Computed values

Formula & Symmetry & System & Method & Remark & Result \\
\hline
amorphous InGaO_x (In/Ga = 2/1) & - & O atom (bonded to 3 In and 1 Ga; 3.12 Å from the defect) at an O vacancy holding one H (charge +1; as H on metal; the missing O was bonded to 4 In; nearest metals In at 2.0 Å, In at 2.3 Å, In at 2.4 Å, In at 2.5 Å and In at 3.3 Å) & DFT-r2SCAN & such values missed their lab check; a learned potential made the glass; includes a lasting rearrangement of the glass; the sign means little, as η is near 1 & electric quadrupole coupling constant C_Q of the O-17 nucleus -2.20 MHz; EFG asymmetry parameter η 0.94 \\
2H-WSe2 & - & Cl substitutional on Se complexed with a Re substitutional on W, 2H polytype, at the measured lattice, charge 0, atom: Re with 5 Se at 2.44 to 2.51 Å and 1 Cl at 3.15 Å, part of the defect & PBEsol ΔSCF on r2SCAN geometries & such values missed their lab check, which had only other elements; the frozen core may make Re's shifts too large & Re 4f core-level binding energy shift relative to substitutional Re on the W site in charge state +1 -1.30 eV \\
C–F bond cleavage in chemisorbed CF, leaving C and F adatoms on Ir(100) & - & - & harmonic transition-state theory on RPBE//rev-vdW-DF2 & - & log10 of the rate constant of the forward reaction in s⁻¹ at 200 °C -0.9; log10 of the rate constant of the forward reaction in s⁻¹ at 300 °C 1.6; log10 of the rate constant of the forward reaction in s⁻¹ at 400 °C 3.3; log₁₀(k_−1/s⁻¹), reverse step, per site with θ = 1 for each reacting adsorbate, T = 300 °C 2.2 \\
amorphous InGaO_x (In/Ga = 1/1) & - & Ga atom (bonded to 4 O; 3.46 Å from the defect) at an O vacancy holding one H (charge -1; as H on metal; the missing O was bonded to 1 In and 2 Ga; nearest metals Ga at 1.7 Å, In at 2.0 Å, Ga at 3.0 Å, Ga at 3.5 Å and Ga at 3.5 Å) & DFT-r2SCAN & not checked against measurements; a learned potential made the glass; it may ionize in a larger cell; metals trap two of the electrons, and in HSE06 such forms are almost never as stable as charge +1; includes a lasting rearrangement of the glass; without the cell's charged background, about 0.2 eV higher per unit of positive charge; with the core hole its sign may differ & initial-state Ga 1s core-level binding energy shift relative to the Ga average in the defect-free film 0.15 eV; Ga 1s binding energy shift without final-state effects, relative to the same atom in the absence of the defect 0.16 eV \\
alpha-Al2O3 & No. 167 & Ga substitutional on Al complexed with a Mg substitutional on Al, charge +2, spin 3/2, about C1 symmetry, nucleus: Al with 6 O at 1.83 to 2.00 Å, 2.0 Å from the atom with the most spin & r2SCAN on HSE06 geometries & - & e²qQ/h of ²⁷Al 5.41 MHz; local spin population from Voronoi analysis -0.017 electrons \\
amorphous In-Zn oxide (In:Zn = 1:5) & - & O atom (bonded to 2 In and 2 Zn; 3.91 Å from the defect) at an O vacancy (charge +2; the missing O was bonded to 4 Zn; nearest metals Zn at 2.0 Å, Zn at 2.1 Å, Zn at 2.3 Å, Zn at 2.5 Å and Zn at 3.3 Å) & LAK on r2SCAN geometries & such values missed their lab check; a learned potential made the glass; includes a lasting rearrangement of the glass & electric quadrupole coupling constant C_Q of the O-17 nucleus 2.47 MHz \\
SiH3CH3* → SiH2CH3* + H* over Si-terminated CoSi2(111) in the presence of 1.3 iPr-amd per nm² & - & 1.49 nm² cell, iPr-amd: N,N'-diisopropylacetamidinate & r2SCAN+rVV10//rev-vdW-DF2 & not checked against measurements & reaction energy at infinite separation of the adsorbed species -1.16 eV \\
monolayer CuSbP2S6 with a CuInP2S6-type structure & - & in a form with no polar shift, on the polar form's lattice & HSE06 on r2SCAN+rVV10 geometries & not checked against measurements & energy relative to the polar phase 236.70 meV per 10-atom cell \\